First-principles data

crystal	symmetry	system	method	result
ScInN2	I41/amd	-	DFT-PBEsol	softest optical mode frequency at q = 0 (negative if unstable) 141.5 cm⁻¹; average high-frequency dielectric constant 9.489; n∞ (orientational average) 3.080
In6GaAs3Sb4	Cm	at 4 GPa	SOGGA	softest optical mode frequency at q = 0 (negative if unstable) 19.46 cm⁻¹
ordered In₀.₇₅Ga₀.₂₅Te	R3m	-	HSE06+D3(BJ)	softest optical mode frequency at q = 0 (negative if unstable) 21.94 cm⁻¹
PbO2	I4/m	-4.5% uniaxial strain along [110]	DFT-PBEsol	softest optical mode frequency at q = 0 (negative if unstable) 45.18 cm⁻¹
RbRhTe₂	R3̄m	-	DFT-HSE06	softest optical mode frequency at q = 0 (negative if unstable) 60.62 cm⁻¹
Co3Ga2B2	Cmmm	on the lattice of Co3Al2B2	PET-OMat-S (machine-learned potential)	softest optical mode frequency at q = 0 (negative if unstable) 81.11 cm⁻¹
HfCuSn	F4̄3m	-	PET-OMat-S (machine-learned potential)	softest optical mode frequency at q = 0 (negative if unstable) 148.4 cm⁻¹
Sc₂NiSb	Amm2	-	DFT-HSE06	softest optical mode frequency at q = 0 (negative if unstable) 96.70 cm⁻¹
MnP-type NiSi	Pnma	+2% biaxial strain in the (100) plane	PET-OMAD-S (machine-learned potential)	softest optical mode frequency at q = 0 (negative if unstable) 137.5 cm⁻¹
HgNO2	P21/c	at 1.5 GPa	r2SCAN+D3(BJ)	softest optical mode frequency at q = 0 (negative if unstable) 29.27 cm⁻¹
Li2RaPbSe4	I-42m	-	DFT-r2SCAN	softest optical mode frequency at q = 0 (negative if unstable) 53.44 cm⁻¹
Ba₂AuO₂Cl	R3̄m	-	DFT-PBEsol	softest optical mode frequency at q = 0 (negative if unstable) 42.49 cm⁻¹; average high-frequency dielectric constant 3.787; mean phonon thermal conductivity κph at a temperature of 300 K 2.484 W/m·K; κph(300 K) perpendicular to the c axis 2.749 W/m·K; lattice contribution to the c-axis thermal conductivity at 300 K 1.954 W/m·K; isotropic average of the lattice thermal conductivity tensor at 300 K in the absence of isotopic disorder 2.496 W/m·K